DFT results

According to LDA, a perovskite cell of 8 BaTiO3 units with co-substitution of 1 Ba by Ca and 1 Ti by Zr (one quasi-random cell, stress-free, space group R3m, pseudocubic axes a ≤ b ≤ c) (remark: not checked against measurements; includes local shifts around the defects) has a mean Ti polar displacement along the a axis of 0.093 Å, an avg. Ti polar shift ∥ b of 0.093 Å and an average c-axis polar displacement of titanium atoms of 0.093 Å. According to LDA, anatase TiO2 co-doped with 1 Zn and 1 W on Ti sites per 16 formula units (lowest arrangement found, stress-free, space group Pmm2, the ideal anatase cell's axes a ≤ b) (remark: not checked against measurements; includes local shifts around the defects) has a mean Ti polar displacement along the a axis of 0.000 Å, an avg. Ti polar shift ∥ b of 0.000 Å, an average c-axis polar displacement of titanium atoms of 0.007 Å and an ionic polarisation (point-charge model, formal valences) of 1.8 μC/cm². According to PBEsol, Pb-doped SrTiO3 perovskite (2 Pb replacing Sr per 8 f.u.) (one quasi-random cell, stress-free, space group Pm, pseudocubic axes a ≤ b ≤ c) (remark: not checked against measurements; its symmetry isn't settled; omits the quantum motion that keeps real SrTiO3 non-polar; includes local shifts around the defects) has a mean Ti polar displacement along the a axis of 0.000 Å, an avg. Ti polar shift ∥ b of 0.091 Å and an average c-axis polar displacement of titanium atoms of 0.097 Å. According to PBEsol, anatase TiO2 with 2 La for Ti and 1 W for Ti in 8 formula units (lowest arrangement found, stress-free, space group P1, the ideal anatase cell's axes a ≤ b) (remark: not checked against measurements; the anatase cell is probably only metastable; the anatase cell is partly reconstructed; includes local shifts around the defects) has a mean Ti polar displacement along the a axis of 0.002 Å, an avg. Ti polar shift ∥ b of 0.004 Å, an average c-axis polar displacement of titanium atoms of 0.004 Å and an ionic polarisation (point-charge model, formal valences) of 3.0 μC/cm². According to r2SCAN+rVV10, (Sc + W)-doped rutile TiO2 (16-f.u. cell, Ti sites substituted with 2 Sc and 1 W) (lowest arrangement found, stress-free, space group Cm, the ideal rutile cell's axes a ≤ b) (remark: not checked against measurements; the rutile cell can't hold a distortion that may lower it; functionals disagree on how polar it is; undoped rutile TiO2 comes out much too soft; includes local shifts around the defects) has a mean Ti polar displacement along the a axis of 0.015 Å, an avg. Ti polar shift ∥ b of 0.015 Å and an average c-axis polar displacement of titanium atoms of 0.028 Å. According to r2SCAN+rVV10, a perovskite cell of 8 BaTiO3 units with co-substitution of 2 Ba by Ca and 2 Ti by Zr (one quasi-random cell, stress-free, space group Cm, pseudocubic axes a ≤ b ≤ c) (remark: not checked against measurements; its symmetry isn't settled; includes local shifts around the defects) has a mean Ti polar displacement along the a axis of 0.057 Å, an avg. Ti polar shift ∥ b of 0.057 Å and an average c-axis polar displacement of titanium atoms of 0.222 Å. At the r2SCAN+rVV10 level, boron-doped TiO2 anatase with interstitial hydrogen (1 B in place of Ti and 1 H_int in 16 formula units) (lowest arrangement found, stress-free, space group P1, the ideal anatase cell's axes a ≤ b) (remark: not checked against measurements; includes local shifts around the defects) shows a mean Ti polar displacement along the a axis of 0.008 Å, an avg. Ti polar shift ∥ b of 0.010 Å, an average c-axis polar displacement of titanium atoms of 0.005 Å and an ionic polarisation (point-charge model, formal valences) of 12.6 μC/cm². According to PBEsol, (In + W)-doped rutile TiO2 (16-f.u. cell, Ti sites substituted with 2 In and 1 W) (lowest arrangement found, stress-free, space group P1, the ideal rutile cell's axes a ≤ b) (remark: not checked against measurements; the rutile cell can't hold a distortion that may lower it; undoped rutile TiO2 comes out much too soft; includes local shifts around the defects) has a mean Ti polar displacement along the a axis of 0.033 Å, an avg. Ti polar shift ∥ b of 0.035 Å and an average c-axis polar displacement of titanium atoms of 0.026 Å.